compound & space group & functional & result \\
\hline
ScNiRu2C & P4/mmm & r2SCAN & ε2 at 0.5 eV excluding the intraband (Drude) term 22; ε2 at 0.75 eV excluding the intraband (Drude) term 18; ε2 at 1 eV excluding the intraband (Drude) term 25; ε2 at 1.25 eV excluding the intraband (Drude) term 30; ε2 at 1.5 eV excluding the intraband (Drude) term 29; ε2 at 2 eV excluding the intraband (Drude) term 21 \\
KAl3Ge2O9 & P63/mmc & r2SCAN & formation energy from the elements -2.6 eV atom⁻¹ \\